When the KBr(100)/AgInO2(01-12) heterojunction is calculated with r²SCAN+rVV10 with HSE06 band edges, the valence offset (film less substrate) is -1.21 eV and the conduction offset (film less substrate) is 2.68 eV.